DFT results

compound; case; method; remark; result
a-Ga-Zn-O (cation ratio Ga:Zn = 1:1); "Zn atom (with a share of the trapped electrons; neighbours O at 1.97, 1.99 and 2.05 Å; nearest metal Ga at 2.34 Å; 2.59 Å from the defect) at interstitial H (charge -1; as a hydroxyl; nearest metals Zn at 2.5 Å, Zn at 2.6 Å, Zn at 3.0 Å, Ga at 3.0 Å and Zn at 3.2 Å)"; r2SCAN ΔSCF; "not checked against measurements; a learned potential made the glass; metals trap two of the electrons; without the cell's charged background, about 0.2 eV higher per unit of positive charge"; ΔBE(Zn 2p) relative to the Zn mean in the defect-free film -0.06 eV
amorphous In-Ga-Zn-O (In:Ga:Zn = 1:3:6); "Zn atom (bonded to 3 O and 1 H; to 4 O without the defect; 1.93 Å from the defect) at an O vacancy holding one H (charge -1; as H on metal; the missing O was bonded to 1 Ga and 2 Zn; nearest metals Ga at 1.8 Å, Zn at 1.9 Å, Zn at 2.5 Å, Ga at 2.9 Å and Zn at 3.4 Å)"; HSE06 on r2SCAN geometries; "such values missed their lab check; a learned potential made the glass; it may ionize in a larger cell; metals trap two of the electrons, and in HSE06 such forms are almost never as stable as charge +1"; ⁶⁷Zn quadrupole coupling C_Q (eQV_zz/h) 31.4 MHz
a single Ti adatom on bare β-Si3N4(0001); including any reaction with the surface; HSE06+D3(BJ)//r2SCAN+rVV10; "the same calculation in r2SCAN+rVV10 missed its lab check; it reacts with the surface, and a lower structure may well be missing; the surface is metastable, as it has a lower form"; binding energy relative to the free atom (positive = bound) 6.93 eV
Si(001)-(2×1):H surface; band of the Sn-H stretch of SnH bonded to three Si (one mode per cell) at the reacting site before the step H* + H* → H2(g) (at neighbouring atoms of two dimers in one row (Si-H and Sn-H)), in-plane cell area of 2.4 nm²; DFT (PBEsol); "not checked against measurements; rough, from few k-points"; infrared intensity per cell, sum of the two in-plane polarizations 63 km/mol